{"formula": "Sr3CaRu4P4", "sg": "I4mm", "xc": "PET-OMat-S (machine-learned potential)", "volume per atom [Å³ per atom]": 23.8}
{"formula": "KMgVO4", "sg": "Cmcm", "xc": "DFT-PBEsol", "formation enthalpy [eV per atom]": -2.47}
{"formula": "CrRh2", "sg": "C2/m", "xc": "MACE-MPA-0 (machine-learned potential)", "volume per atom [Å³ per atom]": 13.5}
{"formula": "Ga2AlPAs2", "sg": "Cm", "xc": "DFT (LDA)", "calculated bandgap [eV]": 1.28}